First-principles data

LAK on r2SCAN geometries run on amorphous InGaZnO4, O atom (bonded to 1 In, 2 Ga and 1 Zn at 1.89 to 2.22 Å), quenched sample no. 8, free of defects (remark: such values missed their lab check; a learned potential made the glass) finished: ¹⁷O quadrupolar coupling constant C_Q = 3.28 MHz